According to DFT (r2SCAN), orthorhombic cerium thorium oxide (CeTh₇O₁₆) [Fmmm, no. 69] has an enthalpy of formation of -4.1 eV/atom.
According to r²SCAN+rVV10, monoclinic tin ruthenium telluride (SnRuTe) [P2₁/c, no. 14] has a shear modulus μ of 78 GPa and an elastic modulus (E) of 192 GPa.
According to hybrid DFT (HSE06), Zn4AsS2Cl [I-4] has a calculated VBM–CBM gap of 2.6 eV.
At the r²SCAN+rVV10 level, rhombohedral Rb₂Ca₃Si₄Te₄O₂₄ [R3̄, no. 148] shows a mean atomic volume of 13 Å³ per atom.
At the hybrid DFT (HSE06) level, CdSc2Se4 [Fd-3m] shows a calculated Eg^dir of 1.35 eV and a calculated band gap including spin-orbit coupling of 1.20 eV.
At the DFT (r2SCAN) level, cubic iron indium nitride (Fe₃InN) [Pm3̄m, no. 221] shows a D_calc of 8.11 g/cm3, an E_hull (compound itself excluded from the hull) of 92 meV atom⁻¹, an atomisation energy per atom of 4.22 eV/atom and a DOS at EF of 0.17 per eV per atom.
According to r²SCAN+rVV10, triclinic NaLiAl₃SbTe₄ [P1, no. 1] has an enthalpy of formation of -0.6 eV/atom.
According to r²SCAN+rVV10, monoclinic NaSi₄As₅ [P2₁/m, no. 11] has a net spin moment of 0.0 μB/atom.
At the DFT (r2SCAN) level, Sb2Si2O7 [C2/m] shows an enthalpy of formation of -2.1 eV/atom.
According to DFT (r2SCAN), the point defect Hᵢ in monoclinic hafnium nitride (Hf₂₆N₃₅) [C2/m, no. 12] has a binding energy of a single interstitial H atom of 1.92 eV, a volume change on inserting one H atom of 1.9 Å³ and a M_tot(host cell + one H atom) − M_tot(host cell) of 0.00 μB.
According to DFT (r2SCAN), Ag2MgHfO4 [C2/c] has a net spin moment of 0.0 μB/atom.
According to DFT (r2SCAN), a rhombohedral Lu-Cu-Al compound Lu₂CuAl₃(213̄1) slab [R3̄m, no. 166] has a specific surface energy of 1.6 J m⁻².
At the hybrid DFT (HSE06) level, tetragonal hafnium titanium oxide (HfTiO₄) [I4₁/a, no. 88] shows a calculated VBM–CBM gap of 5.0 eV. In experiments on HfTiO4 (orthorhombic, Pbcn), the optical gap is 3.42 eV (film, as deposited, indirect allowed transition, XPS Hf:Ti 0.48:0.52, optical absorption).
According to DFT (r2SCAN), a trigonal Hf₆Ta₁₉C₂₁N₆(0001) slab [P3̄1m, no. 162] has a specific surface energy of 1.3 J m⁻².
According to DFT (r2SCAN), monoclinic Ti-Ru-Pt compound Ti₃Ru₃Pt₂ [P2/m, no. 10] has a compression modulus of 235 GPa.
According to hybrid DFT (HSE06), the point defect Vac_O× in monoclinic Gd₂Ge₂O₇ [C2/m, no. 12] (in the oxygen-rich limit) has an E_form of 3.8 eV.
At the BEEF-vdW level, the point defect Hᵢ in monoclinic La-Pd compound La₂Pd [C2/m, no. 12] shows a binding energy of a single interstitial H atom of 0.81 eV, a volume change on inserting one H atom of 6.0 Å³ and a M_tot(host cell + one H atom) − M_tot(host cell) of 0.00 μB.
According to optB86b-vdW, Cs2AgSeCl [Cmc21] has a net spin moment of 0.0 μB/atom.
At the DFT (r2SCAN) level, monoclinic zirconium titanium niobium nitride (ZrTiNb₂N₅) [Cm, no. 8] shows a shear modulus μ of 146 GPa and an elastic modulus (E) of 364 GPa.
At the DFT (r2SCAN) level, cubic Ca₄Sb₆O₁₉ [I23, no. 197] shows a mean atomic volume of 14 Å³ per atom.
At the DFT (r2SCAN) level, the (101) surface of Nb3Pt3Au2 [P42/n] shows a specific surface energy of 1.9 J m⁻².
At the r²SCAN+rVV10 level, the (11-23) surface of AcMg3Sb3 [R-3] shows a specific surface energy of 0.6 J m⁻².
At the hybrid DFT (HSE06) level, orthorhombic barium holmium gallium selenide (Ba₂HoGaSe₅) [Pnma, no. 62] shows an enthalpy of formation of -1.8 eV/atom.
According to DFT (r2SCAN), Fe3Ir5 [Cmmm] has a mean atomic volume of 14 Å³ per atom.